wurtzite AlN with In on 8.33% of the cation sites and Gd on 8.33% of the cation sites, stress-free, one quasi-random Al40In4Gd4N48 cell, uniform polarization reversal through the layered hexagonal structure | r2SCAN+rVV10 (remark: 4f levels left out) | volume per cation site (TS) 21.61 Å^3 | axial ratio c/a of the saddle-point configuration 1.289 | calculated E_g (at the transition state) 2.8 eV
tetragonal P42/nmc Hf0.5Zr0.5O2 with N occupying 3.12% of anion sites and compensating V_O on 1.56% of O sites, 0% biaxial strain relative to the polar phase's (111) plane, lowest-energy orientation for this phase, one Hf16Zr16O61N2 SQS cell | r2SCAN+rVV10 | volume per cation 33.32 Å^3 | mean in-plane stress (tensile positive) 0.7 GPa